| crystal | space group | functional | ε′(633 nm) | ε2 at 633 nm |
|---|---|---|---|---|
| Y4GaSe3 | Cmmm | r2SCAN | 0.53 | 8.4 |
| Sc2MgAl5 | Amm2 | r2SCAN | -0.39 | 29 |
| orthorhombic Ba-Pd-Au-Al compound Ba2PdAuAl4 | Amm2, No. 38 | r2SCAN | -1.8 | 11 |
| orthorhombic La-Y-Bi compound La2YBi3 | Immm, No. 71 | r2SCAN+rVV10 | 11 | 11 |
| Zr9Pd11 | I4/m | r2SCAN | -1.2 | 15 |
| hexagonal Ca-Sn compound CaSn5 | P6/mmm, No. 191 | r2SCAN | -29 | 26 |
| omega-Fe | P6/mmm, No. 191 | r2SCAN | -0.64 | 22 |
| orthorhombic La-Rh-Ir-In compound La2RhIrIn4 | Amm2, No. 38 | r2SCAN | 5.5 | 20 |
| hexagonal NbTiCP | P63mc, No. 186 | r2SCAN | 3.5 | 19 |
| tetragonal La-Sc-Pd compound LaScPd | P4/nmm, No. 129 | r2SCAN | -4.5 | 21 |
| orthorhombic Sc-Rh-Pt-Au compound ScRhPtAu | Pmmm, No. 47 | r2SCAN | 19 | 32 |
| monoclinic yttrium iridium silicide Y3Ir3Si | C2/m, No. 12 | r2SCAN | -1.2 | 24 |